Formula, Space group, Method, Remark, Formation energy [eV atom⁻¹]
monoclinic yttrium lutetium tantalum oxide Y3Lu3Ta2O14, "C2, #5", DFT (LDA), doubtful: it includes the strain energy of another functional's geometry, -3.7
NbCuAl, Imma, DFT-r2SCAN, -, -0.4
cubic Pd-Pt-Al compound PdPt3Al8, "Pm-3m, #221", DFT-PBEsol, -, -0.8
trigonal hafnium platinum sulfide HfPt2S6, "P-31m, #162", DFT (LDA), -, -0.9